Crystal & Symmetry & System & Functional & Remark & Result \\
\hline
scandium titanium nitride (Sc2Ti2N3) & C2/m & (3 1 -1) face, top layer Ti, then Sc2N3 & r²SCAN & - & shift of the outer Ti atoms toward the vacuum, relative to the slab midplane -0.16 angstrom \\
ferric metaphosphate (FeP3O9) & Cc & (0 1 0) face, top layer FeO, then O, from the bulk band edges & HSE & - & electron affinity 6.14 eV \\
zinc monoselenide (ZnSe) & - & Cr diffusing interstitially, charge state +1, unpaired electrons: 5 & RPA+ on HSE06's orbitals & this method missed its lab check & 3D migration barrier 0.42 eV \\
Al12Si & Im-3 & (110) surface, ending in half a plane of Si over Al & r²SCAN & - & shift of the outer Si atoms toward the vacuum, relative to the slab midplane -0.27 angstrom \\
rhodium tin sulfide (RhSnS) & P2_1/c & P at the S position (P(S)) & HSE & - & ε(0/1-) − Ev 0.00 eV; Ec − ε(0/1-) 0.55 eV \\
HoCuPb intermetallic & P6_3mc & (10-12) face, top layer half a layer of Cu, then Pb & r²SCAN & - & WF 3.60 eV \\
barium magnesium fluoride (Ba6Mg7F26) & Immm & (1 2 3) face, top layer half a layer of F, then F, 2 F, F, half a layer of F and MgF5, from the bulk band edges & HSE & - & ionisation energy 9.65 eV \\
CuAu-I ordered InGaAs2 & P-4m2 & S on As's site next to a vacancy of As, an ordered alloy & HSE & - & E_bind for p-type limit, EF = Ev (positive means attraction) -0.06 eV; E_bind for EF = Ev + Eg/2 (positive means attraction) -0.06 eV; E_bind for n-type limit, EF = Ec (positive means attraction) 0.02 eV; E_bind for neutral pair from neutral constituents (positive means attraction) 0.02 eV \\